crystal; system; functional; remark; result
Ni3Si/GaN(000-1) metal-semiconductor junction; -; r²SCAN with HSE06 band edges; this method failed its lab check; "electron barrier 0.33 eV; hole barrier 2.83 eV"
Fm-3m Rh2P(111) on Cmc21 Ag2GeS3(010); -; r²SCAN+rVV10 with HSE06 band edges; this method failed a lab check: a barrier's change between two metals on one substrate; "electron barrier 0.61 eV; hole barrier 1.01 eV"
Sb2Se3(100) (Pnma)/CuI(100) (F-43m) heterointerface; -; r²SCAN+rVV10 with HSE06 band edges; -; "valence offset (film less substrate) -0.55 eV; conduction offset (film less substrate) -1.77 eV"
Pt(111) (Fm-3m)/Po(100) (Pm-3m) interface; -; r²SCAN+rVV10; -; "work of separation 2.11 J/m²; shortest distance across 2.71 Å; contact potential 1.23 eV"
HfSi2/Si(110) metal-semiconductor junction, with C segregation; -; r2SCAN meta-GGA; -; interface energy 1.43 J/m²
HfSiS(001) (P4/nmm)/InP(110) (F-43m) interface; -; r²SCAN+rVV10; this method failed a lab check: work of separation; work of separation 0.30 J/m²
interface of GaSb with In0.5625Ga0.4375As0.625Sb0.375, (001) orientation, at the in-plane lattice constant of GaSb; -; HSE06+SOC; -; "electron barrier from the first layer into the second -0.630 eV; hole barrier from the first layer into the second 0.233 eV; calculated first layer's gap 0.589 eV; calculated second layer's gap 0.192 eV"
Im-3m Mo(110) on Pnma YScO3(100); -; r²SCAN+rVV10 with HSE06 band edges; this method failed a lab check: a barrier's change between two metals on one substrate; "electron barrier 1.93 eV; hole barrier 4.37 eV"
InSb/In0.5625Ga0.4375Sb on InSb(001); -; HSE06+SOC; a layer has next to no gap; "electron barrier from the first layer into the second -0.102 eV; hole barrier from the first layer into the second -0.124 eV; calculated first layer's gap 0.077 eV; calculated second layer's gap -0.149 eV"
ErSi on α-Ga2O3(0001); -; r2SCAN meta-GGA; -; interface energy -5.84 J/m²
Pd on β-Ga2O3(001); -; r2SCAN meta-GGA; -; interface energy 1.77 J/m²
interface of InP with Cd0.1875Mg0.8125S0.125Se0.875, (110) orientation, at the in-plane lattice constant of InP; -; HSE06+SOC; -; "hole barrier from the first layer into the second 1.193 eV; calculated first layer's gap 1.384 eV; calculated second layer's gap 3.072 eV"
Ta2Te3(20-1) (C2/m)/Sb2Te2Se(0001) (R-3m) interface; -; r²SCAN+rVV10; -; "shortest distance across 3.51 Å; interface dipole 0.15 eV"
P63/mmc Zr(10-10) on Cmc21 Si2N2O(110); -; r²SCAN+rVV10 with HSE06 band edges; this method failed a lab check: a barrier's change between two metals on one substrate; "electron barrier 3.22 eV; hole barrier 3.43 eV"
interface of AlxGa1−xN (x = 0.875) with InxGa1−xN (x = 0.0625), (0001) orientation, at the in-plane lattice constant of GaN; -; HSE06+SOC; this method failed a lab check: barrier for holes; hole barrier from the first layer into the second -0.547 eV
WC(10-10) (P-6m2)/CuCrO2(1-102) (R-3m) interface; -; r²SCAN+rVV10; this method failed a lab check: work of separation; work of separation 2.44 J/m²
P-3m1 Ta2C(0001) on F-43m CdS(111)A; -; r²SCAN+rVV10 with HSE06 band edges; this method failed a lab check: a barrier's change between two metals on one substrate; "electron barrier 0.16 eV; hole barrier 1.95 eV"
P63/mmc SrAgP(10-10) on P4/nmm SnO(001); -; r²SCAN+rVV10 with HSE06 band edges; -; "valence offset (film less substrate) 0.41 eV; conduction offset (film less substrate) 1.11 eV"
Ta on Cd2SeTe(001); -; r²SCAN with HSE06 band edges; "this method failed a lab check: a barrier's change between two contacts on one III–V crystal; this method failed a lab check: a barrier's change between two nitrides or other such compounds on Si or Ge"; "electron barrier 0.24 eV; hole barrier 0.85 eV"
substitutional In at the SiO2/Si(001) interface, Si site, abrupt interface model; at a coverage of 1.69 × 10¹⁴ atoms cm⁻²; r2SCAN meta-GGA; "includes band bending; an idealized interface; this method failed its lab check"; potential step from the dopant (rise of SiO2's bands against Si's) 0.16 eV
Ru(0001) (P63/mmc)/FePt(101) (P4/mmm) interface; -; r²SCAN+rVV10; -; "work of separation 4.90 J/m²; shortest distance across 2.65 Å; contact potential 0.34 eV"
interface of AlAs1−xSbx (x = 0.6875) with GaAs1−xSbx (x = 0.875), (001) orientation, at the in-plane lattice constant of GaSb; -; HSE06+SOC; -; "electron barrier from the first layer into the second -0.423 eV; hole barrier from the first layer into the second -0.507 eV; calculated first layer's gap 1.368 eV; calculated second layer's gap 0.438 eV"
Nb3Ga/InP(110) metal-semiconductor junction; -; r²SCAN with HSE06 band edges; this method failed its lab check; "electron barrier -0.02 eV; hole barrier 1.36 eV"
Ni3Si(110) (Pm-3m)/Sc2O3(110) (Ia-3) interface; -; r²SCAN+rVV10; this method failed a lab check: work of separation; work of separation 2.39 J/m²
FeNi gate electrode on amorphous ZrO2; -; r²SCAN with HSE06 band edges; "a learned potential made the glass; doubtful"; hole barrier 3.587 eV
crystalline MoNi on amorphous ZrO2 with 7 O/nm² between them; -; r2SCAN meta-GGA; "a learned potential made the glass; this method failed its lab check"; effective work function 4.557 eV
Ta-ended CuAl2-structured Ta2B(001) with a K(110) overlayer; -; r²SCAN+rVV10; -; "work of separation 1.26 J/m²; work of adhesion (at most twice the metal's surface energy) 0.26 J/m²; contact angle 0 degrees; spacing 3.21 Å"
Si0.46875Ge0.53125/Ge on Ge(110); -; HSE06+SOC; -; "electron barrier from the first layer into the second 0.116 eV; hole barrier from the first layer into the second -0.298 eV; calculated first layer's gap 0.897 eV; calculated second layer's gap 0.716 eV"
TiAl(101) on MgF2(110) (rutile structure); -; r²SCAN+rVV10 with HSE06 band edges; -; electron barrier 2.43 eV
LaSi/BeTe(110) metal-semiconductor junction; -; r2SCAN meta-GGA; -; interface energy -0.97 J/m²
CdSnAs2(110) (I-42d)/InAs(110) (F-43m) interface; -; r²SCAN+rVV10; -; "work of separation 1.34 J/m²; shortest distance across 2.61 Å; interface dipole 0.05 eV"
BP(110) (F-43m)/TlBiTe2(10-14) (R-3m) heterointerface; -; r²SCAN+rVV10 with HSE06 band edges; -; conduction offset (film less substrate) 2.15 eV